First-principles data

Formula	Space group	System	Method	Work function [eV]
YCu3P2(001) surface	C2/m	12.7 Å film	HSEsol	2.63
In6GaBi2(100) surface	C2/m	9.2 Å film	HISS	4.12
BaCo2Ge2	I4/mmm	(100) surface, 7.9 Å film	PBEsol	3.14
B19 MoRh(001) surface	-	14.3 Å film	optB88-vdW	5.18